DFT results

At the r²SCAN level, RbK₂ReO₄ (I-4, #82) (under biaxial strain of +1.6% in the (001) plane) (remark: without LO-TO splitting) shows a highest zone-center phonon frequency of 854 cm⁻¹. At the GGA-PBEsol level, Mo₃Ru₂Cu (P4/mmm, #123) (remark: without LO-TO splitting) shows a highest zone-center phonon frequency of 236 cm⁻¹. According to CAM-B3LYP+SOC, BeCuAgGeS₄ (I-4, #82) has a theoretical smallest direct gap of 4.550 eV. According to GFN1-xTB (tight binding), SnGe₄Si₇ (P3m1, #156) has a shear modulus (Hill average) of 35.24 GPa, a Young's modulus (Hill average) of 91.54 GPa, an elastic constant C11 of 126.6 GPa, an elastic constant C12 of 56.02 GPa, an elastic constant C13 of 43.02 GPa and an elastic constant C33 of 145.8 GPa. According to HSE06, Ta₂NbC₂Si (I4mm, #107) (at the lattice parameters of Ta₂VC₂Si) has a theoretical band gap of 0.00 eV. According to PBEsol+DMFT, Zr₂CoGe (P2₁/m, #11) has a largest lasting moment of a d shell in the paramagnet of 0.175 μB, a largest instantaneous moment of a d shell of 1.467 μB and a mass enhancement of the quasiparticles of 1.121. According to DD-RSH-CAM, Al₆P₅As (C222, #21) (external pressure of 3 GPa) has a theoretical band gap of 2.18 eV. According to LDA, ordered Mg₀.₇₅Cd₀.₂₅O (P-6m2, #187) (at the lattice parameters of Mg₃ZnO₄) has a theoretical smallest direct gap of 1.656 eV.